| Crystal | Case | Functional | Remark | Result |
|---|---|---|---|---|
| dissociative electron ionisation of isolated TiH4 to TiH3⁺ + H + 2e⁻ (cation rearranged) | - | CCSD(T)//ωB97X-D3(BJ) | not checked against measurements | 0 K thermochemical threshold energy 9.62 eV |
| dissociative electron capture by gaseous IrH2F to give IrHF⁻ and atomic hydrogen | - | B2GP-PLYP-D3(BJ)//ωB97X-D3(BJ) | not checked against measurements | 0 K thermochemical threshold energy 0.49 eV |
| substitutional Ge on the Al site at the 180° domain wall lying in the (11-20) plane of wurtzite AlN | armchair domain wall, defect charge +1, wall area per defect 107 Å², moving as a flat plane | r²SCAN on r²SCAN+rVV10 geometries | not checked against measurements | Eb of the pristine domain wall (same wall area) 2.048 eV |
| gas-phase dissociation SiH3(NHtBu) → SiH3 + NHtBu | - | B2GP-PLYP-D3(BJ)//ωB97X-D3(BJ) | not checked against measurements | bond strength (BDE, 0 K) 4.09 eV |